Simulation summary

r2SCAN meta-GGA predicts that He_i in La2Ni7Al3 [P2/m, No. 10] (remark: in a cell of 24 atoms) has a binding energy of one added He atom of -1.97 eV and a volume that one added He atom takes up of 5.3 Å³.
r²SCAN+rVV10 predicts that TlRhTe2 [R-3m] has a density of 8.89 g/cm³, an energy above competing phases of 49 meV/atom, a cohesive energy of 3.66 eV/atom and a states at Fermi level of 0.53 per eV per atom.
As measured, SiO2 (amorphous) has an ionisation energy of 9.4 eV. r2SCAN meta-GGA predicts that the (01-11) surface plane of quartz (SiO2) [P3_221, No. 154] has an ionization potential of 8.3 eV.
r²SCAN+rVV10 gives NaLi2Ti2Ga3 [P4/nmm, No. 129] (nonmagnetic calculation) an energy of formation of -0.3 eV per atom.
r2SCAN meta-GGA predicts that CsPaAs2 [P-3m1] has a shear modulus of 18 GPa and a Young's modulus of 47 GPa.
r2SCAN meta-GGA gives CeThTi6O16 [Cm] a volume of 12 Å³ per atom.
r2SCAN meta-GGA gives the (100) surface of L10 PtZn [P4/mmm] a surface energy of 1.8 J/m².
r2SCAN meta-GGA gives TiCoCu2 [Pmmn, No. 59] a volume of 12 Å³ per atom.
r2SCAN meta-GGA gives the LaAlGe3O9 (0001) surface [R-3, No. 148] a surface energy of 0.2 J/m².
r²SCAN+rVV10 predicts that Ag2Al2Te3S [C2] has a bulk modulus of 52 GPa.
r²SCAN+rVV10 predicts that the RbLi2Bi3Se3S3 (001) surface [C2/m, No. 12] has a semilocal ionisation energy of 2.34 eV and a semilocal electron affinity of 0.78 eV.
r2SCAN meta-GGA gives Ti2Ni3Pd3 [P6_3/mmc, No. 194] a volume of 13 Å³ per atom.
HSE06 hybrid DFT predicts that TlScGeS4 [P21] has a calculated least direct gap of 2.60 eV and a calculated band gap with spin-orbit coupling of 2.55 eV.
r2SCAN meta-GGA predicts that Tl10Sr9O14 [C2/m] has an energy of formation of -1.9 eV per atom.
HSE06 hybrid DFT predicts that YSc7V8O32 [I-42m, No. 121] has an energy of formation of -3.0 eV per atom.
When SnWO4 (phase not stated) is measured, the formation enthalpy is -1163 kJ/mol, or -2.009 eV/atom (298 K). HSE06 hybrid DFT predicts that SnWO4 [P2_1/c, No. 14] has an energy of formation of -1.8 eV per atom.